Simulation summary

Au₄InSn₂(010) slab (space group #55), slab thickness = 10.4 Å
functional: HSE
calculated band-gap energy: 0.00 eV

Mg₄Zn₃(0001) slab (space group #176), slab thickness = 11.5 Å
functional: optPBE-vdW
density of states within about 0.2 eV of the Fermi energy: 0.416 states/eV per atom

Hf₃NZr₆(110) slab (space group #36), slab thickness = 8.3 Å
functional: GGA-PBEsol
work function Φ: 3.67 eV

Hf3ZrNb2N6 (space group P-6m2), neutral N vacancy (next to 3 Hf and 3 Nb), 48-atom cell
functional: HSE
density of states within about 0.4 eV of the Fermi energy: 0.272 states/eV per atom

ordered MoS₀.₅Se₁.₂₅Te₀.₂₅ (space group #6), neutral Se_S (site 2 of 2), 24-atom host supercell
functional: RS-DDH
calculated largest gap near E_F: 1.059 eV
calculated E_LUMO − E_HOMO: 1.059 eV

chalcopyrite CuGaTe2 (space group I-42d), neutral Ga interstitial, 32-atom cell, from the pure elements
functional: PBEsol+D3(BJ)
remark: doubtful: it includes the strain energy of another functional's geometry
formation energy: 1.19 eV

ordered MoS₁.₅Te₀.₅ (space group #12)
functional: HSE12s
remark: doubtful
conduction-band effective mass: 0.76 m0

Cd₂MgSTe₂ (space group #8), Se_Te (next to 2 Cd and 2 Mg), substitution level 1/12
functional: HSE
calculated largest gap near E_F: 1.865 eV
calculated E_LUMO − E_HOMO: 1.865 eV

Cu₂InRh(100) slab (space group #119), slab thickness = 5.8 Å
functional: GAM
remark: doubtful
work function Φ: 4.26 eV

I₄InLiO₁₂, Sn_I (site 2 of 2) in a sheet, substitution level 1/8
functional: r²SCAN
remark: doubtful
E_vac − E_VBM: 7.27 eV

Ir₂Sn₂Zn (space group #164)
functional: GGA-PBEsol
atomic volume: 17.9 Å^3/atom

Na3CoO2 (space group P42/mnm)
functional: r²SCAN+rVV10
net magnetization: 0.33 Bohr magnetons per atom

Au₂Ba₄O₈Sr (space group #139), neutral V_Ba, 60-atom supercell, referenced to the pure elements
functional: r²SCAN
formation energy: 5.69 eV

NiSi₃Sr₂ (space group #25), neutral V_Si (next to 2 Ni and 1 Si), 24-atom supercell, referenced to the pure elements
functional: AM05
remark: doubtful: it includes the strain energy of another functional's geometry
formation energy: 2.36 eV

B₄Co₄TaY (space group #123), neutral V_Ta, 40-atom host supercell
functional: GGA-PBEsol
density of states within about 0.4 eV of the Fermi energy: 0.519 states/eV per atom

TiPd2, (001) film, about 9 Å thick, with Au for the outermost Pd
functional: r²SCAN
density of states within about 0.2 eV of the Fermi energy: 0.881 states/eV per atom

Al₂SeTe₃Zn (space group #1)
functional: PBEsol+D3(BJ)
atomic volume: 26.9 Å^3/atom

GaAl6P4As3 (space group Imm2), neutral As-on-Al antisite (next to 1 As and 3 P), 28-atom cell
functional: DD-RSH-CAM
calculated largest gap near E_F: 0.591 eV
calculated E_LUMO − E_HOMO: 0.591 eV

S₂TeZn₃ (space group #9), P_S (site 1 of 2), substitution level 1/12
functional: HSE
remark: doubtful: the moment doesn't fit the electron count, so bands are partly filled on this k-mesh
calculated largest gap near E_F: 2.241 eV
calculated E_LUMO − E_HOMO: 0.000 eV
cell spin magnetic moment: 0.500 μB
maximum atom-resolved spin moment: 0.108 μB

C₃HfTa₃ (space group #160), Nb_Ta (site 3 of 3), substitution level 1/12
functional: r²SCAN
ΔE_sub: 0.07 eV

HfSi₂Ta₂W (space group #42)
functional: GGA-PBEsol
Debye temperature (elastic): 380.7 K

lithium metatitanate (Li₂TiO₃) (space group #15), (010) slab, slab thickness = 8.6 Å
functional: HSEsol
E_vac − E_VBM: 7.49 eV

Ag2CO3 (space group P21/m), Ru substituting for Ag, 1 in 12
functional: GGA-PBEsol
cell spin magnetic moment: 2.992 μB

AlCdCl₄ (space group #2), 2D form, 1L nanosheet
functional: PET-MAD-S 1.6+D3(BJ) (machine-learned potential)
cleavage energy: 0.18 J m⁻²